DFT results

- TaRhO<sub>4</sub> (I4<sub>1</sub>md): DFT-r2SCAN density 8.58 g/cm³, energy above competing phases 12 meV/atom, cohesive energy 6.31 eV/atom
- Zn<sub>3</sub>Zr<sub>3</sub>N (Fd-3m), P<sub>i</sub>: DFT-r2SCAN binding energy of one added P atom 0.04 eV, volume that one added P atom takes up 14.9 Å³, change of the cell's net moment with one P atom added 0.00 μB
- Nb14S5 (Pnma): r2SCAN+rVV10 shear modulus 91 GPa, Young's modulus 237 GPa
- SnThN (P4/nmm): DFT-HSE06 computed band gap 0.00 eV
- Ag3HfTe4 (P-43m), neutral Ag vacancy: DFT-r2SCAN change of the net moment by a vacancy 0.00 μB
- Ho<sub>12</sub>Si<sub>5</sub>S<sub>28</sub> (P1): DFT-HSE06 density 5.38 g/cm³, energy above competing phases 31 meV/atom
- Nb<sub>8</sub>Zn<sub>15</sub>CdN<sub>24</sub> (P1): r2SCANh computed band gap 3.05 eV
- Ta2Mo2C3 (C2/m), dilute Ti solute: DFT-r2SCAN heat of solution of Ti -2.14 eV, heat of solution of Ti at saturation -0.01 eV, change of volume by one atom of Ti -1.7 Å³